DFT results

At the vdW-DF2 level, a (0001) slab of Ti-Ta compound TiTa2 (P-3m1) (5.7 Å thick layer) shows a work function of 3.47 eV.